DFT results

Compound	Space group	Case	Theory	Atomic volume [Å³/atom]
ordered Sn0.2Si0.3Ge0.5	I-4m2	+1.5% (100) biaxial strain	GGA-PBEsol	24.4